Sr2ZrNbO6 [Pm], on the lattice of Sr2ZrTiO6 / PBEsol+DMFT / largest screened d-shell local moment in the paramagnetic phase 0.852 μ_B / largest instantaneous d-shell moment m$_{inst}$ 1.522 μ_B
PdAg$_{2}$Br$_{6}$ [#162] / PBEsol+DMFT / largest screened d-shell local moment in the paramagnetic phase 0.040 μ_B / largest instantaneous d-shell moment m$_{inst}$ 0.953 μ_B
Ta3Ni [Pm-3n] / PBEsol+DMFT / largest screened d-shell local moment in the paramagnetic phase 0.066 μ_B / largest instantaneous d-shell moment m$_{inst}$ 1.092 μ_B / mass enhancement factor 1.073
Hf2NbRh6Zn3 [Immm], -0.75% uniaxial strain along [010] / PBEsol+DMFT / largest screened d-shell local moment in the paramagnetic phase 0.113 μ_B / largest instantaneous d-shell moment m$_{inst}$ 1.680 μ_B / mass enhancement factor 1.089